Simulation summary

monoclinic Al7Ti3 in No. 12 by PBEsol => formation energy -0.4 eV per atom
trigonal Ga4Mg2O2S5Cl2 in No. 156 by r²SCAN+rVV10 => formation energy -1.5 eV per atom
BaZr4N6 in P2/c by revTPSS => formation energy -1.6 eV per atom
orthorhombic IrSbS in No. 29 by r2SCAN => formation energy -0.6 eV per atom
Li3InV2O8 in C2/m by r2SCAN => formation energy -2.4 eV per atom
Ta2NiTeSe4 in Cmcm by r²SCAN+rVV10 => formation energy -0.7 eV per atom
CaPdC3 in P6/mmm by r2SCAN => formation energy -0.3 eV per atom
NaTaSi2P4 in R3m by r2SCAN => formation energy -0.4 eV per atom
SrHfO3 in Pnma by HSE06 => formation energy -3.5 eV per atom [lab value: formation enthalpy = -426.26 kcal/mol (298 K)]
orthorhombic GeB2O4 in No. 33 by r2SCAN => formation energy -2.2 eV per atom
cubic MoZr7N8 in No. 225 by r2SCAN => formation energy -1.7 eV per atom
hexagonal AuMnS2 in No. 194 by r2SCAN => formation energy -0.6 eV per atom
Tl8HfMo6O24 in C2/m by r2SCAN => formation energy -1.9 eV per atom
monoclinic ZrCu2I6 in No. 7 by r²SCAN+D4 => formation energy -0.7 eV per atom
rhombohedral ordered CsIn0.5Ga0.5F3 in No. 146 by r²SCAN+rVV10 => formation energy -2.8 eV per atom
K2Zn2Al7P9 in Imm2 by r²SCAN+rVV10 => formation energy -0.6 eV per atom
monoclinic Sc2Ca5O8 in No. 12 by r2SCAN => formation energy -3.4 eV per atom
monoclinic NbCrYCaO6 in No. 7 by r2SCAN => formation energy -3.1 eV per atom
tetragonal Al2ZnGeN4 in No. 82 by r2SCAN => formation energy -1.0 eV per atom
ScNbCoAl3 in P63mc by r2SCAN => formation energy -0.4 eV per atom
orthorhombic Ir3Hg5Te6 in No. 63 by r2SCAN => formation energy -0.2 eV per atom
trigonal InSi24As8 in No. 164 by r2SCAN => formation energy 0.0 eV per atom
rhombohedral ordered Ga0.5Al1.5O3 in No. 148 by HSE06 => formation energy -2.8 eV per atom
triclinic W7ULu15SbO48 in No. 1 by r²SCANh => formation energy -3.2 eV per atom